Simulation summary

At the PBEsol level, trigonal In2F in P-3m1, #164 shows a Debye temperature derived from elastic moduli of 140.1 K.
According to PBE, tetragonal TaCo2Al in P4/mmm, #123 has a Debye temperature derived from elastic moduli of 416.1 K.
According to r²SCAN, trigonal Ga2AlP2Sb in P3m1, #156 has a Debye temperature derived from elastic moduli of 383.0 K.
According to PET-OMat-S (machine-learned potential), Al8As7Sb in Pm has a Debye temperature derived from elastic moduli of 368.9 K.
At the PBEsol level, L12 NiPd3 shows a Debye temperature derived from elastic moduli of 360.9 K.
At the PBE level, orthorhombic HfZr3O8 in C222, #21 shows a Debye temperature derived from elastic moduli of 378.8 K.
According to PBEsol, rhombohedral Ge7SeTe6 in R3, #146 has a Debye temperature derived from elastic moduli of 240.9 K.
According to AM05, Sr2PbTiO6 in P4/mmm has a Debye temperature derived from elastic moduli of 494.1 K.
At the PBEsol level, tetragonal Y2ScInN4 in I-4m2, #119 shows a Debye temperature derived from elastic moduli of 584.9 K.
According to PBEsol, delta-WN in P-6m2 has a Debye temperature derived from elastic moduli of 514.7 K.
According to WC, monoclinic CoNiAu2Sn4 in C2/m, #12 has a Debye temperature derived from elastic moduli of 250.8 K.
At the GFN1-xTB (tight binding) level, Ga4Al2P5As in Pmm2 shows a Debye temperature derived from elastic moduli of 373.4 K.
According to PBEsol, trigonal Ga3PAs2 in P3m1, #156 has a Debye temperature derived from elastic moduli of 362.2 K.
According to PBE, tetragonal HfSnSi2O8 in I-4m2, #119 has a Debye temperature derived from elastic moduli of 589.6 K.
Experimentally, W2C (phase not stated) has a Debye temperature of 330 K. At the PET-OMAD-S (machine-learned potential) level, ε-tungsten semicarbide shows a Debye temperature derived from elastic moduli of 405.2 K.
At the PBE level, trigonal AlYO3 in P3m1, #156 shows a Debye temperature derived from elastic moduli of 450.0 K.
At the AM05 level, monoclinic Cu3In2AlO6 in C2/m, #12 shows a Debye temperature derived from elastic moduli of 380.9 K.
At the PBEsol level, In5AlN6 in P31m shows a Debye temperature derived from elastic moduli of 421.3 K.
When TlCl (Pm-3m) is measured, the Debye temperature is 125 K (from elastic constants). According to PET-MAD-S 1.6 (machine-learned potential), TlCl in Cmcm has a Debye temperature derived from elastic moduli of 111.1 K.
At the MACE-MPA-0 (machine-learned potential) level, Ga2AlSbAs2 in Pm shows a Debye temperature derived from elastic moduli of 276.5 K.
According to PET-OMAD-S (machine-learned potential), monoclinic Al3As2Sb in Cm, #8 has a Debye temperature derived from elastic moduli of 328.3 K.
According to PBE, hexagonal Y2STe2 in P-6m2, #187 has a Debye temperature derived from elastic moduli of 194.4 K.
According to PBE, monoclinic InSc2AlN4 in P2/m, #10 has a Debye temperature derived from elastic moduli of 694.6 K.
According to PBE, tetragonal Be3CoO4 in I-42m, #121 has a Debye temperature derived from elastic moduli of 843.6 K.